| Compound | Case | Theory | Remark | Energy barrier measured from the isolated adsorbed reactants [eV] |
|---|---|---|---|---|
| the reaction (Cp)* + O* → cyclo[CCHCHCHCH]* + OH* on Rh(100) | - | rev-vdW-DF2 | this method missed its lab check | 1.25 |
| reaction Ir(hfac)(CO)2* + O* → Ir(hfac)(CO)* + CO2* on Ir(111) precovered with 5.0 O per nm² | 1.61 nm² cell, hfac: hexafluoroacetylacetonate | rev-vdW-DF2 | this method missed its lab check on clean surfaces' barriers; the barrier may be far too high, as the path may not begin at the reactant's lowest pose; the barrier may be too low, as DFT didn't follow the whole path; DFT didn't follow the whole path | 2.14 |
| reaction Ru(PhEt)(chd)* + O* → Ru(PhEt)* + cyclo[CH(O)CH2CH2CHCHCH]* on Ru(10-15) | PhEt: ethylbenzene, chd: 1,3-cyclohexadiene | RPBE//rev-vdW-DF2 | a bond is so stretched that an adsorbate may be little more than its pieces; an adsorbate's ring lies on the surface, and has nearly left its metal; the saddle is only one stage's, and another may be higher; the barrier may be too low, as DFT didn't follow the whole path; the barrier may be far too high, as the path may not begin at the reactant's lowest pose; the path may not begin at the reactant's pose; DFT didn't follow the whole path; the saddle is mainly another motion than the bond's breaking | 2.94 |